DFT results

optB88-vdW on rev-vdW-DF2 geometries run on bare Cu2O(111), ordered monolayer of the phosphonic acid C11H26NO3P (R-PO(OH)2 → RPO3H* + H*, R = 11-aminoundecyl, H* on a surface anion), 4.84 molecules per nm², 3 per cell (remark: this kind of calculation missed its lab check; such changes were mostly too negative; a non-stoichiometric surface may be more stable; not every molecule is bonded to the surface; protons moved, so the layer isn't quite the equation's product; includes a rearrangement of the surface) finished: work function shift ΔΦ on coating (vacuum-level step, excluding band bending) = -1.59 eV
BEEF-vdW on rev-vdW-DF2 geometries run on bare monoclinic WO3(001), ordered monolayer of the phosphonic acid C12H24F3O3P (R-PO(OH)2 → RPO3H* + H*, R = 12,12,12-trifluorododecyl, H* on a surface anion), 3.69 molecules per nm², 2 per cell (remark: this kind of calculation missed its lab check; such changes were mostly too negative; protons moved, so the layer isn't quite the equation's product) finished: work function shift ΔΦ on coating (vacuum-level step, excluding band bending) = -0.74 eV